Nb$_{3}$MoS$_{4}$Se$_{4}$ (Pm) was studied in LDA (remark: doubtful: it includes the strain energy of another functional's geometry), where its E$_{form}$ equals -1.0 eV atom⁻¹.

MnP-type PdSi (Pnma) was studied in r2SCAN+rVV10, where its density of electronic states g(E) within roughly 0.4 eV on either side of the Fermi level equals 0.267 states/eV per atom.

Within PBE+U, calcite-type CrBO$_{3}$ is found to have an E$_{form}$ of -2.6 eV atom⁻¹.

Within LDA, Hf2PtNiSi4 (Pm) is found to have a mean first-shell distance ⟨R⟩ for the Hf site of 2.879 Å.

Ni$_{2}$Mo (P6$_{3}$/mmc) was studied in EAM (force field), where its C$_{44}$ equals 46.93 GPa, its Poisson's ratio ν$_{H}$ in the Hill approximation equals 0.330, its longitudinal sound speed in the polycrystalline material equals 5.058 km/s, its transverse wave speed c$_{T}$ in a polycrystalline solid equals 2.546 km/s and its Debye temperature (elastic) equals 363.5 K.

CdSnO$_{2}$ (P4/nmm) was studied in rev-vdW-DF2, where its computed energy gap equals 1.0 eV.

Within BLYP, a free-standing 2D crystal of CrOCl is found to have an electron affinity χ of 4.9 eV.

Within PBE+U, Li$_{2}$Cu$_{4}$BiAsO$_{8}$ (P4mm) (remark: doubtful) is found to have a density of electronic states g(E) within roughly 0.4 eV on either side of the Fermi level of 0.325 states/eV per atom.

Within PBE, Ag2PbGeSe4 (I-4) (-1% uniaxial strain along [110]) is found to have a cell volume per atom of 30 A^3/atom.

Within PBE+D3, SiSe$_{2}$ (Ibam) (-2.4% uniaxial deformation along [001]) is found to have an effective mass of electrons of 0.73 m_0.

PbCuS$_{2}$ (P4/mmm) was studied in PBE, where its E$_{form}$ equals -0.1 eV atom⁻¹.

TaAs (P6$_{3}$/mmc) was studied in HSE06, where its computed energy gap equals 0.0 eV.

Pb₄SSeTe₂ (C2/m) (uniaxial strain ∥ [100]: -0.75%) was studied in GFN1-xTB (tight binding), where its cell volume per atom equals 27 A^3/atom.

Within SevenNet-0 (machine-learned potential), CuInF$_{4}$ (Cmmm) (+3.6% shear, axes [010] and [100]) is found to have a strain energy of 0.128 meV atom⁻¹ and a shear stress component of 0.153 GPa.

Ba2ZrTiO6 (P4mm) (+3% biaxial strain in the (110) plane) was studied in PET-OMAD-S (machine-learned potential), where its strain energy equals 20.50 meV atom⁻¹ and its mean biaxial stress (tension positive) equals 7.279 GPa.

Sc$_{6}$GaTe$_{2}$ (P$\bar{6}$2m) was studied in PBEsol, where its computed energy gap equals 0.0 eV.